Simulation summary

Q: What does HSE06+D3(BJ) give for antimony on the arsenic site (6-fold site) in As2SSe2 (C2/m, no. 12) (1 in 12) (remark: doubtful: it includes the strain energy of another functional's geometry)?
A: The substitutional energy is -0.15 eV.

Task: estimate the HSE06 result for the CaScCu2Ga2 (11-20) surface (P-3m1, no. 164) (4.3 Å film) (remark: doubtful: it includes the strain energy of another functional's geometry).
Answer: surface energy 1.29 J/m²

Q: What does vdW-DF3-opt1 give for a neutral ruthenium-on-tantalum antisite defect in TaRu5 (C2/c, no. 15) (36-atom cell)?
A: The density of states within about 0.4 eV of the Fermi energy is 1.014 states/eV per atom.

Task: estimate the HSE06 result for ordered Cs0.75Rb0.25Br (Cmmm, no. 65).
Answer: computed largest gap near EF 5.381 eV and computed highest occupied to lowest unoccupied eigenvalue gap 5.381 eV

Task: estimate the LDA result for SrCo2PAs (I4mm, no. 107).
Answer: computed electronic band gap 0.00 eV

Task: estimate the r2SCAN result for NaPSe3 (P-1, no. 2).
Answer: electron effective mass m* 0.69 m₀

Q: What does PBEsol give for magnesium on the titanium site in TiPt7 (C2/m, no. 12) (1 in 4)?
A: The substitutional energy is 1.16 eV.

Q: What does PBEsol+D3(BJ) give for Al substituting for Mg in BaMgSiS4 (P21/m) (1 in 4) (remark: doubtful: it includes the strain energy of another functional's geometry)?
A: The substitutional energy is 2.40 eV.

Task: estimate the r2SCAN result for a neutral chlorine monovacancy in Cs2NbClI5 (I4mm, no. 107) (36-atom cell).
Answer: mean outward NN displacement Δr around the defect 0.493 Å and largest displacement magnitude among host-lattice atoms 0.493 Å

Q: What does vdW-DF2 give for Te substituting for Se (site 1 of 3) in NbSn2S3Se3 (P3m1) (1 in 12)?
A: The density of states within about 0.4 eV of the Fermi energy is 0.356 states/eV per atom.

Task: estimate the HSE06 result for the Nb8V2Mo (001) surface (C2/m, no. 12) (10.6 Å film) (remark: doubtful: it includes the strain energy of another functional's geometry).
Answer: surface energy 2.68 J/m²

Q: What does LDA+SOC give for LaRh3In4 (Im-3m, no. 229) (remark: doubtful: it includes the strain energy of another functional's geometry)?
A: The excess enthalpy over a mechanical mixture of Pm-3m RhIn and Pm-3m LaIn is 522.6 meV atom⁻¹.

Task: estimate the HSE06 result for Hf2Zr3Sb3 (P63/mcm).
Answer: density of states within about 0.4 eV of the Fermi energy 0.689 states/eV per atom

Task: estimate the PBEsol result for a neutral copper monovacancy (14-fold site) in SrCu12 (C2/m, no. 12) (26-atom cell).
Answer: density of states within about 0.4 eV of the Fermi energy 0.324 states/eV per atom

Q: What does r2SCAN give for yttrium on the scandium site in Sc2ZnAl (P4/mmm, no. 123) (12.5% Y)?
A: The density of states within about 0.4 eV of the Fermi energy is 0.568 states/eV per atom.

Q: What does r2SCAN give for FePt4Pd4 (I4/mmm, no. 139)?
A: The density of states within about 0.4 eV of the Fermi energy is 0.871 states/eV per atom, the spin polarization near EF is -19.45 % and the largest local spin magnetic moment μ_spin is 3.511 Bohr magnetons.

Q: What does r2SCAN give for tin on the indium site (site 1 of 5) in In5GaAs4Sb2 (Pmm2, no. 25) (1 in 10) (remark: doubtful)?
A: The substitutional energy is 1.03 eV.

Task: estimate the PET-OMat-S (machine-learned potential) result for Bi substituting for Te (site 2 of 2) in Ga8Te2Se5S (P1) (1 in 4) (remark: doubtful: it includes the strain energy of another functional's geometry).
Answer: substitutional energy 1.32 eV

Task: estimate the HSE06 result for the Fe3PtPd2 (110) surface (Pmmm, no. 47) (4.3 Å film).
Answer: work function φ 4.68 eV

Q: What does PBEsol give for a neutral selenium monovacancy (4-fold site) in a sheet of AgBSe2 (32-atom cell) (remark: doubtful)?
A: The ionization energy is 5.38 eV.

Q: What does PBEsol give for the (10-10) surface of V3W3Ge2 (R32) (5.9 Å film)?
A: The work function φ is 4.32 eV.

Task: estimate the PET-OMAD-S (machine-learned potential) result for Zr4AuGaN2 (P-6m2, no. 187).
Answer: volume per atom 15.9 Å³/atom

Q: What does HLE16 give for a free-standing 2D crystal of ZrTeS4?
A: The ionization energy is 7.73 eV.

Task: estimate the rSCAN result for ullmannite-type IrSbSe (P213, no. 198).
Answer: median energy of optical excitations 3.829 eV